Simulation summary

Task: estimate the HSE06 hybrid DFT result for W on Ga's site in Ga3AlP4 in P-43m (an ordered alloy).
Answer: distance from the W atom to its nearest neighbour, P (charge +1) 2.36 Å, displacement of the W atom from the lattice site (charge +1) 0.01 Å, distance from the W atom to its nearest neighbour, P (charge 0) 2.35 Å, displacement of the W atom from the lattice site (charge 0) 0.01 Å, distance from the W atom to its nearest neighbour, P (charge -1) 2.33 Å and displacement of the W atom from the lattice site (charge -1) 0.01 Å